AlB2N2P (P3m1), under biaxial strain of -0.75% in the (0001) plane | GGA-PBE | total energy per atom referenced to zero strain 1.376 meV atom⁻¹ | average of the two in-plane principal stresses (tension taken as positive) -3.166 GPa